DFT results

amorphous In-Ga mixed oxide with a molar In-to-Ga ratio of 3:1, O atom (bonded to 3 In and 1 Ga; 2.67 Å from the defect) at an O vacancy holding one H (charge +1; as H on metal; the missing O was bonded to 3 In and 1 Ga; nearest metals In at 2.1 Å, In at 2.1 Å, Ga at 2.4 Å, In at 2.6 Å and In at 3.6 Å); DFT (r2SCAN) (remark: not checked against measurements; a learned potential made the glass; without the cell's charged background, about 0.2 eV higher per unit of positive charge; with the core hole its sign may differ); O 1s XPS binding energy shift (initial-state approximation) referenced to the mean of all O sites in the defect-free film 0.21 eV; change in the atom's initial-state O 1s binding energy on introducing the defect 0.13 eV
hydroxylated monoclinic HfO2(001) at a bridging-OH density of 7.6 nm⁻², ordered monolayer of the aminosilane C16H37NSi (O-H* + R-SiMe2(NMe2) → O-SiMe2R* + HNMe2, R = dodecyl), 2.53 molecules per nm², 2 per cell; rev-vdW-DF2; number of gauche dihedrals in the tail chains 1 per cell; average number of bonds formed with the substrate 1 per molecule; mean d(Si_mol–O_surf) 1.69 angstrom